Computed values

Q: What does rev-vdW-DF2//r2SCAN+rVV10 give for the reaction Ru(cymene)(chd) → Ru(cymene)* + chd (with further changes of bonds; Ru(cymene)(chd) = (1,3-cyclohexadiene)(p-cymene)ruthenium) on a-SiO2 with a surface OH coverage of 4.1 per nm² (cell footprint 1.45 nm²) (remark: r2SCAN+rVV10 missed its lab check on barriers; a lower path may exist; one patch of a glass that a learned potential made; other bonds change too; the products lie above the transition state; the saddle may be that of another motion; the slab has a lower form)?
A: The activation energy from the adsorbed state is 1.67 eV and the transition-state energy relative to the separated reactants is 0.55 eV.

Task: estimate the RPBE//r2SCAN+rVV10 result for the ligand transfer F* + AlCl(CH3)2 → CH3* + AlFCl(CH3), which hands CH3 to the added Al atom (originally bonded to 5 F) on α-AlF3(01-12) with one added AlF3 unit (1.92 nm² cell) (remark: r2SCAN+rVV10 missed its lab check on barriers; a higher saddle may lie on the way; the barrier may be largely the molecule's release from another site).
Answer: activation barrier relative to the adsorbed state 1.35 eV, transition-state energy relative to the separated reactants 0.32 eV, reverse barrier height referenced to the adsorbed products 0.36 eV and effective activation energy E_a,eff (largest uphill climb from any state to a later one, desorption included) 1.35 eV

Task: estimate the RPBE//r2SCAN+rVV10 result for the reaction Si2H6(g) → SiH3* + SiH3* (dissociative adsorption) at the two atoms of one dimer (bare Si and bare Si) on otherwise H-terminated Si(001)-(2×1) (cell cross-section 2.36 nm² parallel to the surface) (remark: r2SCAN+rVV10 missed its lab check on barriers).
Answer: activation barrier relative to the adsorbed state 0.53 eV, transition-state energy relative to the separated reactants 0.67 eV, reverse activation barrier E_a(rev) 2.57 eV and E_a,overall (largest energy increase from any state to a later one) 0.67 eV

Q: What does rev-vdW-DF2//r2SCAN+rVV10 give for the reaction BuSH → SBu* + H* (by S-H scission; BuSH = butanethiol) on amorphous HfO2 with 6.7 × 10¹⁴ F atoms/cm² (cell footprint 1.19 nm²) (remark: r2SCAN+rVV10 missed its lab check on barriers; includes a rearrangement of the surface; one patch of a glass that a learned potential made; the slab has a lower form)?
A: The activation energy from the adsorbed state is 0.81 eV.